{"compound": "tetragonal ruthenium dioxide (RuO₂)", "space_group": "P4₂/mnm, no. 136", "system": "Hᵢ migration", "method": "RPBE on rescaled r²SCAN geometries", "remark": "not checked against measurements; run without spin, though r2SCAN would give the crystal moments", "migration barrier for diffusion along [001] (without zero-point energy) [eV]": 0.87, "migration barrier for diffusion along [001] (with zero-point energy from r2SCAN) [eV]": 0.72}
{"compound": "CuAl2", "space_group": "I4/mcm", "system": "P migration by the interstitial mechanism", "method": "RPBE on rescaled r²SCAN geometries", "remark": "not checked against measurements", "migration barrier for diffusion along [001] (without zero-point energy) [eV]": 0.38, "migration barrier for diffusion along [001] (with zero-point energy from r2SCAN) [eV]": 0.36}
{"compound": "tetragonal dititanium nitride (Ti₂N)", "space_group": "P4₂/mnm, no. 136", "system": "Oᵢ migration", "method": "RPBE on rescaled r²SCAN geometries", "remark": "not checked against measurements", "migration barrier for diffusion along [001] (without zero-point energy) [eV]": 0.43, "migration barrier for diffusion along [001] (with zero-point energy from r2SCAN) [eV]": 0.42}
{"compound": "Pd2Si", "space_group": "P-62m", "system": "F migration by the interstitial mechanism", "method": "PBEsol on rescaled r²SCAN geometries", "remark": "not checked against measurements", "migration barrier for diffusion along [001] (without zero-point energy) [eV]": 1.29, "migration barrier for diffusion along [001] (with zero-point energy from r2SCAN) [eV]": 1.29}
{"compound": "hexagonal ruthenium (Ru)", "space_group": "P6₃/mmc, no. 194", "system": "Pᵢ migration", "method": "PBEsol on rescaled r²SCAN geometries", "remark": "not checked against measurements; the small cell strains the interstitial, raising its energy; the small cell strains the saddle, raising its energy", "migration barrier for diffusion along [001] (without zero-point energy) [eV]": 0.95, "migration barrier for diffusion along [001] (with zero-point energy from r2SCAN) [eV]": 0.93}
{"compound": "hexagonal osmium (Os)", "space_group": "P6₃/mmc, no. 194", "system": "Hᵢ migration", "method": "RPBE on rescaled r²SCAN geometries", "remark": "the same calculation in r2SCAN missed its lab check on activation energies", "migration barrier for diffusion along [001] (without zero-point energy) [eV]": 0.41, "migration barrier for diffusion along [001] (with zero-point energy from r2SCAN) [eV]": 0.48}
{"compound": "tetragonal iridium oxide (IrO₂)", "space_group": "P4₂/mnm, no. 136", "system": "Fᵢ migration", "method": "PBEsol on rescaled r²SCAN geometries", "remark": "not checked against measurements", "migration barrier for diffusion along [001] (without zero-point energy) [eV]": 0.32, "migration barrier for diffusion along [001] (with zero-point energy from r2SCAN) [eV]": 0.29}
{"compound": "hexagonal niobium nitride (NbN)", "space_group": "P6̄m2, no. 187", "system": "Hᵢ migration", "method": "RPBE on rescaled r²SCAN geometries", "remark": "not checked against measurements", "migration barrier for diffusion along [001] (without zero-point energy) [eV]": 1.31, "migration barrier for diffusion along [001] (with zero-point energy from r2SCAN) [eV]": 1.23}
{"compound": "MoC", "space_group": "P-6m2", "system": "H migration by the interstitial mechanism", "method": "r2SCAN meta-GGA", "remark": "not checked against measurements; the barrier along one axis is at rougher settings; one hop wasn't confirmed by a DFT saddle, so a barrier may be higher", "migration barrier for diffusion along [001] (without zero-point energy) [eV]": 0.51, "migration barrier for diffusion along [001] (with zero-point energy) [eV]": 0.41}
{"compound": "hexagonal tantalum nitride (TaN)", "space_group": "P6̄m2, no. 187", "system": "Hᵢ migration", "method": "r2SCAN meta-GGA", "remark": "not checked against measurements", "migration barrier for diffusion along [001] (without zero-point energy) [eV]": 1.79, "migration barrier for diffusion along [001] (with zero-point energy) [eV]": 1.68}